In7P4As2Sb (space group Imm2), Sn substituting for In (site 6 of 7), 1 in 14
functional: DFT (PBEsol)
substitution energy E_sub: 0.91 eV

Sc2InN (10-10) (space group P6_3/mmc), 11.2 Å thick
functional: hybrid DFT (HSE06)
remark: doubtful: it includes the strain energy of another functional's geometry
surface energy: 1.77 J/m^2

YBi5Sc2O12 (space group P1)
functional: DFT (PBEsol)
volume: 15.3 A^3/atom

Hf2TiPt2NiAl3 (space group Amm2)
functional: OFR2
density of states N(E) averaged over approximately E_F ± 0.4 eV: 0.436 states/eV per atom

CdAs2 (space group P21/c), (001) surface, 12.3 Å film
functional: TASK
IP: 5.02 eV

CsPdTe (space group C2/m)
functional: hybrid DFT (HSE06)
remark: doubtful: it includes the strain energy of another functional's geometry
enthalpy of formation: -0.87 eV per atom

LaIrRhSnP (100) (space group P4/nmm), 4.1 Å thick
functional: HSE12
calculated E_gap: 0.00 eV

CdTe (cadmium telluride) (space group P4_2/mnm), (001) surface plane, 11.5 Å thick
functional: DFT (r2SCAN)
calculated E_gap: 1.77 eV
experiment: bulk CdTe (F-43m): band gap = 1.44 eV (298 K)

Au2Ag7Ga2 (space group C2/m), (010) surface, 4.0 Å film
functional: hybrid DFT (HSE06)
calculated E_gap: 0.00 eV

Sc2NiAg (space group P4/mmm)
functional: DFT (PBEsol)
incompressibility: 102 GPa

SrSn2Ge2 (10-11) (space group P-3m1), 10.6 Å thick
functional: HSE12s+SOC
calculated E_gap: 0.00 eV

PtNi3Si4 (010) (space group P2_1/m), 3.4 Å thick
functional: DFT (r2SCAN)
vacuum work function: 4.95 eV

Au2Al (010) (space group Cmc2_1), 17.7 Å thick
functional: HISS
calculated E_gap: 0.00 eV
experiment: bulk Au2Al (phase not stated): band gap = 0 eV (metallic, no gap)

Y3AsS2 (11-20) (space group P-3m1), 3.9 Å thick
functional: r2SCAN+SOC
remark: doubtful
density of states N(E) averaged over approximately E_F ± 0.2 eV: 0.682 states/eV per atom

Al2Ga4P5As (space group P1)
functional: DFT (PBEsol)
calculated E_gap: 1.37 eV

BaPbSrCaTe4 (space group P2/m)
functional: DFT (PBEsol)
enthalpy of formation: -1.33 eV per atom